DFT results

wurtzite Al0.75Sc0.25N in which Zn replaces 12.5% of the cations and 4.17% of the N sites are left vacant for charge compensation, relaxed lattice parameters and positions (zero stress), one Al30Sc12Zn6N46 SQS, no configurational averaging / HSE06 (remark: the same calculation in r2SCAN+rVV10 missed its lab check) / ε_∞,⊥ 4.78 / ε_∞ parallel to c 5.01
FE-phase HfO2 (Pca21) with [Al] = 12.5% of cation sites, compensating [V_O] = 3.12% of O sites and the dopants filling consecutive cation c-planes one by one, fully relaxed Hf28Al4O62 supercell / HSE06 (remark: not checked against measurements; uncertain, as one strain is very soft) / Hill average of the bulk modulus, K_H 158 GPa / shear modulus (Voigt–Reuss–Hill average) 66 GPa